crystal	case	functional	remark	result
InGaZnO4 (amorphous)	O atom (bonded to 2 In, 1 Ga and 1 Zn at 1.85 to 2.13 Å), sample 6, generated by quenching, no defect introduced	LAK on r2SCAN geometries	such values missed their lab check; a learned potential made the glass	quadrupole coupling C_Q of ¹⁷O 1.36 MHz
amorphous In-Ga-Zn-O (In:Ga:Zn = 2:1:2)	O atom (bonded to 1 In, 1 Ga and 2 Zn; 3.79 Å from the defect) at interstitial H (charge -1; as a hydroxyl; nearest metals Zn at 2.4 Å, Ga at 2.5 Å, Ga at 2.6 Å, In at 2.8 Å and Ga at 2.8 Å)	LAK on r2SCAN geometries	such values missed their lab check; a learned potential made the glass; the structure isn't a minimum in HSE06; it may ionize in a larger cell; metals trap two of the electrons, and in HSE06 such forms are almost never as stable as charge +1; includes a lasting rearrangement of the glass; the sign means little, as η is near 1	quadrupole coupling C_Q of ¹⁷O -2.14 MHz
amorphous In-Ga-Zn oxide (In:Ga:Zn = 1:3:2)	O atom (bonded to 2 Ga and 1 Zn; 3.16 Å from the defect) at an O vacancy (charge +2; the missing O was bonded to 3 Ga; nearest metals Ga at 2.3 Å, Ga at 2.6 Å, Ga at 2.8 Å, Ga at 2.8 Å and Zn at 2.9 Å)	LAK on r2SCAN geometries	such values missed their lab check; a learned potential made the glass	quadrupole coupling C_Q of ¹⁷O 5.56 MHz
amorphous In-Ga-Zn oxide (In:Ga:Zn = 1:1:2)	O atom (bonded to 1 In and 2 Ga at 1.81 to 2.38 Å), defect-free, quenched sample 2	HSE06 on r2SCAN geometries	such values missed their lab check; a learned potential made the glass	quadrupole coupling C_Q of ¹⁷O 4.75 MHz
amorphous In-Ga-Zn-O (In:Ga:Zn = 2:2:1)	O atom (of a hydroxyl; neighbours Ga at 1.93 Å (which has 5 O), In at 2.19 Å (6 O); H at 1.001 Å; 1.0 Å from the defect) at interstitial H (charge -1; as a hydroxyl; nearest metals Ga at 2.3 Å, In at 2.5 Å, In at 2.7 Å, In at 2.9 Å and Zn at 3.2 Å)	r2SCAN	such values missed their lab check; a learned potential made the glass; metals trap two of the electrons, and in HSE06 such forms are almost never as stable as charge +1	quadrupole coupling C_Q of ¹⁷O 5.18 MHz; field-gradient asymmetry η 0.43
amorphous In-Ga-Zn-O (In:Ga:Zn = 4:1:1)	O atom (bonded to 3 In and 1 Zn at 2.01 to 2.23 Å), sample 3, generated by quenching, no defect introduced	HSE06 on r2SCAN geometries	such values missed their lab check; a learned potential made the glass	quadrupole coupling C_Q of ¹⁷O 3.61 MHz
amorphous In-Ga-Zn-O (In:Ga:Zn = 2:3:1)	O atom (bonded to 1 Ga and 3 Zn at 1.88 to 2.11 Å), sample 1, generated by quenching, no defect introduced	HSE06 on r2SCAN geometries	such values missed their lab check; a learned potential made the glass	quadrupole coupling C_Q of ¹⁷O -2.26 MHz
amorphous In-Ga-Zn oxide (In:Ga:Zn = 2:1:1)	O atom (bonded to 2 In and 1 Ga; 3.63 Å from the defect) at an O vacancy holding one H (charge -1; as H on metal; the missing O was bonded to 1 In, 1 Ga and 1 Zn; nearest metals In at 2.2 Å, In at 2.6 Å, Ga at 3.3 Å, Zn at 3.6 Å and Ga at 3.8 Å)	LAK on r2SCAN geometries	such values missed their lab check; a learned potential made the glass; it may ionize in a larger cell; metals trap two of the electrons, and in HSE06 such forms are almost never as stable as charge +1; includes a lasting rearrangement of the glass	quadrupole coupling C_Q of ¹⁷O 4.05 MHz
amorphous ternary oxide containing indium and gallium in a mole ratio of 3 to 1	O atom (bonded to 2 In and 1 Ga at 1.87 to 2.15 Å), sample 3, generated by quenching, no defect introduced	r2SCAN with semicore states	such values missed their lab check; a learned potential made the glass	quadrupole coupling C_Q of ¹⁷O 5.58 MHz
amorphous In-Ga-Zn-O (In:Ga:Zn = 2:1:3)	O atom (bonded to 2 In and 1 Ga at 1.89 to 2.23 Å), sample 2, generated by quenching, no defect introduced	r2SCAN	such values missed their lab check; a learned potential made the glass	quadrupole coupling C_Q of ¹⁷O 4.96 MHz; field-gradient asymmetry η 0.67
amorphous In-Ga-Zn-O (In:Ga:Zn = 10:1:1)	O atom (bonded to 3 In and 1 Zn at 2.08 to 2.21 Å), sample 4, generated by quenching, no defect introduced	r2SCAN	such values missed their lab check; a learned potential made the glass	quadrupole coupling C_Q of ¹⁷O 2.75 MHz; field-gradient asymmetry η 0.60
amorphous In-Ga-Zn oxide (In:Ga:Zn = 4:2:3)	O atom (bonded to 1 In and 2 Ga; 3.05 Å from the defect) at an O vacancy (charge 0; the missing O was bonded to 2 In and 2 Zn; nearest metals In at 1.7 Å, In at 2.2 Å, Zn at 2.2 Å, Zn at 2.6 Å and In at 3.4 Å)	HSE06 on r2SCAN geometries	such values missed their lab check; a learned potential made the glass	quadrupole coupling C_Q of ¹⁷O 5.78 MHz
In2O3 (amorphous)	O atom (bonded to 4 In; 3.89 Å from the defect) at an O vacancy holding one H (charge +1; as H on metal; the missing O was bonded to 4 In; nearest metals In at 2.0 Å, In at 2.1 Å, In at 2.4 Å, In at 2.4 Å and In at 3.7 Å)	HSE06 on r2SCAN geometries	such values missed their lab check; a learned potential made the glass	quadrupole coupling C_Q of ¹⁷O -3.20 MHz
amorphous In-Ga-Zn oxide (In:Ga:Zn = 3:1:1)	O atom (neighbours Zn at 1.95 Å (which has 4 O), Zn at 1.96 Å (4 O), Zn at 1.97 Å (4 O), In at 2.11 Å (6 O); 2.91 Å from the defect) at an O vacancy holding one H (charge +1; as H on metal; the missing O was bonded to 2 In and 2 Zn; nearest metals Zn at 1.8 Å, In at 2.2 Å, Zn at 2.6 Å, In at 3.1 Å and Ga at 3.1 Å)	LAK on r2SCAN geometries	such values missed their lab check; a learned potential made the glass	quadrupole coupling C_Q of ¹⁷O 2.78 MHz; field-gradient asymmetry η 0.27
amorphous ternary oxide containing indium and zinc in a mole ratio of 1 to 1	O atom (bonded to 3 In and 1 Zn; 3.91 Å from the defect) at an O vacancy (charge +2; the missing O was bonded to 1 In and 3 Zn; nearest metals Zn at 2.3 Å, Zn at 2.3 Å, Zn at 2.5 Å, In at 2.5 Å and Zn at 3.0 Å)	LAK on r2SCAN geometries	such values missed their lab check; a learned potential made the glass	quadrupole coupling C_Q of ¹⁷O 1.59 MHz